Simulation summary

## β-Si$_3$N$_4$ (P6$_3$/m), complex formed by a missing N atom and a Si-on-N antisite, charge -1, spin 1/2, on the N site with 3 Si at a mean 1.74 Å and the N site with 3 Si at a mean 1.74 Å, about C1 symmetry, nucleus: N with 3 Si at 1.71 to 1.77 Å, 4.65 Å from the atom with the most spin
HSE06 results
remark: this charge is never the stable one
smallest-magnitude principal value of the ¹⁴N hyperfine tensor: 7.62 MHz
principal component of A(¹⁴N) with the second-largest magnitude: 7.70 MHz
largest-magnitude principal value of the ¹⁴N hyperfine tensor: 13.6 MHz
part of the ¹⁴N hyperfine constant a$_{iso}$ due to core-electron spin polarization: -1.77 MHz

## c-BN, complex formed by a missing N atom and a missing B atom, charge +1, spin 1/2, about Cs symmetry, nucleus: N with 4 B at 1.56 to 1.58 Å, 2.44 Å from the atom with the most spin, mean of 2 alike
HSE06 results
smallest-magnitude principal value of the ¹⁴N hyperfine tensor: 4.70 MHz
principal component of A(¹⁴N) with the second-largest magnitude: 4.76 MHz
largest-magnitude principal value of the ¹⁴N hyperfine tensor: 12.2 MHz
part of the ¹⁴N hyperfine constant a$_{iso}$ due to core-electron spin polarization: -2.26 MHz

## GaN, complex formed by a missing Ga atom and a Sn substitutional on Ga, charge -1, spin 1/2, about C1 symmetry, nucleus: N with 4 Ga at 1.94 to 1.96 Å, 2.97 Å from the atom with the most spin, the lower in isotropic coupling's size of 2 such
HSE06 results
smallest-magnitude principal value of the ¹⁴N hyperfine tensor: 3.14 MHz
principal component of A(¹⁴N) with the second-largest magnitude: 3.14 MHz
largest-magnitude principal value of the ¹⁴N hyperfine tensor: 8.98 MHz
part of the ¹⁴N hyperfine constant a$_{iso}$ due to core-electron spin polarization: -1.81 MHz

## sinoite (Si$_2$N$_2$O), complex formed by H in an interstitial position and a missing N atom, charge -1, spin 1/2, about C1 symmetry, nucleus: N with 3 Si at 1.71 to 1.78 Å, 3.21 Å from the atom with the most spin
HSE06 results
remark: this charge is never the stable one
smallest-magnitude principal value of the ¹⁴N hyperfine tensor: 28.5 MHz
principal component of A(¹⁴N) with the second-largest magnitude: 29.0 MHz
largest-magnitude principal value of the ¹⁴N hyperfine tensor: 35.4 MHz
part of the ¹⁴N hyperfine constant a$_{iso}$ due to core-electron spin polarization: -1.36 MHz

## AlN, complex formed by a missing Al atom and an O substitutional on N, charge -1, spin 1/2, about C1 symmetry, nucleus: N with 3 Al at 1.86 to 1.88 Å, with the most spin
HSE06 results
smallest-magnitude principal value of the ¹⁴N hyperfine tensor: -7.19 MHz
principal component of A(¹⁴N) with the second-largest magnitude: -7.28 MHz
largest-magnitude principal value of the ¹⁴N hyperfine tensor: 103 MHz
part of the ¹⁴N hyperfine constant a$_{iso}$ due to core-electron spin polarization: -36.3 MHz